1. OH-covered 4H-SiC (0001) face (one OH per topmost silicon atom), F atom (in F5W; bonded to W) of the adsorbed product of the step O-H* + WF6 → O-WF5* + HF, areal coverage of 1.02 per square nanometer: HSE06 ΔSCF on r2SCAN+rVV10 geometries (remark: not checked against measurements; an idealized termination; the product may have lower forms; less sure, as electrons probably drifted into a level that the hole pulls down) F 1s core-level shift (CLS) from the line of F bound to W in gas-phase WF6 -3.34 eV
2. amorphous Nb2O5 network, reaction Nb-O + NH3 → Nb-NH2 + H-O of one molecule with one Nb-O bond, one representative site, d(Nb–O) = 2 Å, ∠Nb–O–Nb = 148°, attacked Nb bound to 6 O, leaving O to 2 Nb: rev-vdW-DF2 on r2SCAN+rVV10 geometries (remark: the same calculation in r2SCAN+rVV10 missed its lab check on reaction energies; a learned potential made the glass; other bonds change too; the search is unsure in glasses with a metal; the attacked bond doesn't fully break) energy of the product minus that of the free molecule plus the empty glass 0.49 eV
3. magnesium at the Σ3 (111) coherent twin boundary with a [1-10] tilt axis in fcc rhodium, substitutional at Rh site, 3.2 solute atoms/nm²: DFT (r2SCAN) smallest distance between an magnesium atom and any rhodium atom 2.68 angstrom, Mg solute Bader net charge 1.61 e, grain boundary expansion relative to the clean boundary, measured along the boundary normal 0.03 angstrom
4. low quartz (silicon(IV) oxide), complex formed by an interstitial H atom and a substitutional Mg impurity at the Si site, most favourable atomic arrangement for each defect charge: DD-r2SCAN (remark: not checked against measurements) charge-state transition level (-1/0) referenced to the VBM 3.67 eV, pressure coefficient of the (0/-1) charge transition level with respect to the valence band edge -32 meV/GPa, pressure coefficient of the depth of the (0/-1) charge transition level below the conduction band edge 161 meV/GPa
5. Si–H oxidation reaction between SiH2(OH)-H and H2O2 in water, 3 additional explicit water molecules, 1 M etchant, stepwise oxidation: DLPNO-CCSD(T)/CBS//B3LYP-D4 plus ωB97M-V/SMD solvation (remark: this method missed its lab check; the change with temperature is unreliable) log10 of the per-bond transition state theory rate in s⁻¹ at 80 °C in 1 M etchant -6.3
6. TaN (tantalum(III) nitride) (P-62m, No. 189), substitutional Fe impurity at the N site: PBEsol on r2SCAN geometries (remark: not checked against measurements; may not be converged with the cell's size) defect formation energy of dissolved Fe, chemical potentials set by bulk Fe and N2 6.37 eV
7. monoclinic zirconium(IV) oxide (P2_1/c, No. 14), complex formed by a substitutional Hf impurity at the Zr site and a substitutional C impurity at the O site, charge -1, spin 1/2, on the O site with 4 Zr at a mean 2.21 Å, about C1 symmetry, nucleus: Zr with 6 O at 2.06 to 2.33 Å and 1 C at 2.19 Å, 2.19 Å from the atom with the most spin: hybrid DFT (HSE06) (remark: this charge is never the stable one; the isotropic part lacks core polarization) anisotropic component (A∥ − A_iso)/2 of the ⁹¹Zr hyperfine tensor -7.20 MHz
8. amorphous SnO2 network, reaction Sn-O + NH3 → Sn-NH2 + H-O of one molecule with one Sn-O bond, for one 2.04 Å Sn–O bond selected for low product energy, attacked Sn coordinated by 6 O, leaving O by 2 Sn, Sn–O–Sn angle 141°: r2SCAN on r2SCAN+rVV10 geometries (remark: the same calculation in r2SCAN+rVV10 missed its lab check on reaction energies; a learned potential made the glass; other bonds change too; the search is unsure in glasses with a metal) energy of the product minus that of the free molecule plus the empty glass -0.60 eV
9. reaction Cu(P(CH3)3)(acac)* → Cu(P(CH3)3)* + acac* on Al-terminated θ-CuAl2(001) precovered with 10.9 Al per nm², 1.83 nm² cell, acac: acetylacetonate: r2SCAN+rVV10//rev-vdW-DF2 (remark: the same calculation in rev-vdW-DF2 missed its lab check on clean surfaces' barriers; the surface itself rearranges; an adsorbed state may be short-lived; it may split as it lands; the saddle has no imaginary mode on a rigid slab; an earlier saddle may be higher) Ea from the adsorbed reactant 0.01 eV
10. OH2_Se defect in free-standing single-layer 2H-WSe2: r2SCAN+rVV10+SOC (remark: depends on the cell's size; the same atoms are lower as another defect; such values missed their lab check) charge-state transition level (-1/0) referenced to the VBM 1.63 eV, charge-state transition level (-1/0) under the CBM -0.21 eV, ε(0/-1) − E_vac -3.46 eV
11. isolated Ti(ads) on biaxially strained Ta(110) (ε = −3%, compressive): transition-state theory on RPBE with r2SCAN+rVV10's prefactor (remark: not checked against measurements; functionals disagree on its spin) site-to-site jump frequency per path along the easiest direction at 25 °C 1.9e+09 s⁻¹, site-to-site jump frequency per path along the easiest direction at 100 °C 7.7e+09 s⁻¹, site-to-site jump frequency per path along the easiest direction at 250 °C 3.7e+10 s⁻¹, site-to-site jump frequency per path along the easiest direction at 400 °C 8.8e+10 s⁻¹
12. Ge(100)-(2×1), with one H on each dimer atom, 1.28 nm² cell: HSE06//r2SCAN+rVV10 valence band maximum of the slab's upper half relative to vacuum -5.09 eV, lowest unoccupied state in the upper half of the slab, referenced to the vacuum level -3.35 eV
13. isolated W_ad on Pt(111) with a 1/4 ML C adlayer: r2SCAN+rVV10 (remark: the program warned about an electronic state; the added element's arrangement is assumed) adatom–C bond length (shortest) at the most stable site 1.95 angstrom, height above the topmost atom of the clean surface at the most stable adsorption site 0.87 angstrom, QTAIM (Bader) charge at the minimum-energy site 1.42 e, absolute value of the Hirshfeld-projected spin moment on the adatom, most stable site 0.00 μ_B
14. tetragonal SrTiO3 (I4/mcm), Cr on Ti's site, charge +1, spin 1/2, about C1 symmetry, nucleus: Cr with 6 O at 1.75 to 2.11 Å, part of the defect and with the most spin: r2SCAN on HSE06 geometries (remark: not checked against measurements; some of the distortion may be the host's own) chromium-53 nuclear quadrupole coupling constant (NQCC) -4.97 MHz
15. Ga substituting for Al at the Σ9 (221)[1-10] symmetric tilt grain boundary in fcc Al, 0.48 nm² of GB area per Ga atom, stretched perpendicular to the GB plane at 0 K, in-plane lattice parameters fixed, bicrystal of 80 sites, 5.6 Å minimum width, GBs 14 Å apart, strain measured from the undoped bicrystal length, tension taken as positive: RPBE σnn(ε = 0%) 0.3 GPa, σnn(ε = 3%) 2.8 GPa, σnn(ε = 6%) 4.5 GPa, σnn(ε = 9%) 5.9 GPa, σnn(ε = 12%) 6.6 GPa, σnn(ε = 15%) 7.0 GPa
16. amorphous Ga-Zn oxide (Ga:Zn = 1:1), O atom (bonded to 1 Ga and 2 Zn; 3.14 Å from the defect) at an O vacancy (charge 0; the missing O was bonded to 1 Ga and 3 Zn; nearest metals Zn at 1.6 Å, Zn at 1.6 Å, Zn at 1.9 Å, Ga at 2.2 Å and Ga at 3.2 Å): DFT (r2SCAN) (remark: such values missed their lab check; a learned potential made the glass) ¹⁷O C_Q 5.19 MHz, asymmetry parameter η of the electric field gradient tensor 0.69
17. the gas-phase addition WOF4 + BCl3 → W(BCl2O)ClF4: CCSD(T)//ωB97X-D3(BJ) (remark: not checked against measurements) 298 K reaction enthalpy -32.5 kJ mol⁻¹
18. reaction HfH(cyclo[CCHCHCHCH])CpCl* → Hf(cyclo[CCHCHCHCH])CpCl* + H* on Hf/N-terminated HfN(100): harmonic transition-state theory on optB88-vdW//rev-vdW-DF2 (remark: the same calculation in rev-vdW-DF2 missed its lab check on barriers) log10 k_fwd (s⁻¹) at 200 °C 5.5, log10 k_fwd (s⁻¹) at 300 °C 6.9, log10 k_fwd (s⁻¹) at 400 °C 7.9, log10 of the backward rate constant in site⁻¹ s⁻¹ at 300 °C and unit coverages 9.9
19. reaction SiH3Cl* → SiH3* + Cl* on Co/Si-terminated CoSi(100) precovered with 1.9 (Cp) per nm², slab area 1.56 × 10⁻¹⁴ cm² per cell: harmonic transition-state theory on RPBE//rev-vdW-DF2 (remark: it may split as it lands; the barrier may be too high, as the path starts above the reactants' lowest state) log10 k_fwd (s⁻¹) at 200 °C 6.6, log10 k_fwd (s⁻¹) at 300 °C 7.7, log10 k_fwd (s⁻¹) at 400 °C 8.5
20. Pd2Si (dipalladium silicide) (P-62m, No. 189), freestanding [2-1-10]-oriented nanowire, 0.96 nm in diameter,, 33 atoms/cell, cell formula Pd22Si11, 300 K, I ∥ wire axis: DFT (r2SCAN) (remark: not checked against measurements; partly reconstructed from the ideal cut) ballistic-limit conductance (chemical potential shift Δμ = -0.2 eV) 1.11 G₀, ballistic-limit conductance (chemical potential shift Δμ = -0.1 eV) 2.98 G₀, ballistic-limit conductance (chemical potential shift Δμ = +0.1 eV) 1.94 G₀, ballistic-limit conductance (chemical potential shift Δμ = +0.2 eV) 1.97 G₀
21. wurtzite GaN with Zn on 8.33% of the cation sites and Zr on 8.33% of the cation sites, (0001) film at -2% biaxial strain, one quasi-random Ga40Zn4Zr4N48 cell, lowest unconstrained path found for polarization reversal in 48 formula units: HSE06 on r2SCAN+rVV10 geometries (remark: not checked against measurements) ferroelectric switching barrier 103.8 meV per formula unit
22. amorphous Ga-Zn oxide (Ga:Zn = 5:1), O atom (bonded to 3 Ga; 3.41 Å from the defect) at an O vacancy (charge +2; the missing O was bonded to 3 Ga; nearest metals Ga at 1.5 Å, Ga at 2.0 Å, Ga at 2.8 Å, Ga at 3.0 Å and Ga at 3.4 Å): DFT (r2SCAN) (remark: such values missed their lab check; a learned potential made the glass; the sign means little, as η is near 1) ¹⁷O C_Q 3.89 MHz, asymmetry parameter η of the electric field gradient tensor 0.96
23. amorphous 3:2:1 indium-gallium-zinc oxide, O atom (of a hydroxyl; neighbours Ga at 1.97 Å (which has 5 O), In at 2.22 Å (6 O), In at 2.47 Å (6 O); H at 0.975 Å; 0.97 Å from the defect) at interstitial H (charge +1; as a hydroxyl; nearest metals Ga at 2.4 Å, In at 2.6 Å, Ga at 2.7 Å, Ga at 2.7 Å and In at 3.2 Å): LAK on r2SCAN geometries (remark: such values missed their lab check; a learned potential made the glass; the sign means little, as η is near 1) ¹⁷O C_Q -6.11 MHz, asymmetry parameter η of the electric field gradient tensor 0.78
24. gas-phase reaction H2O + SiCl(OSiH3)3 → HCl + Si(OH)(OSiH3)3, second reactant: a molecular model of a chloride; surface modeled: silica: transition-state theory with Eckart tunneling on PW6B95-D3(BJ)//ωB97X-D3(BJ) (remark: not checked against measurements) log10 k_HPL at 100 °C (k in cm³/molecule/s) -24.6, log10 k_HPL at 200 °C (k in cm³/molecule/s) -22.4, log10 k_HPL at 300 °C (k in cm³/molecule/s) -20.9, log10 k_HPL at 400 °C (k in cm³/molecule/s) -19.9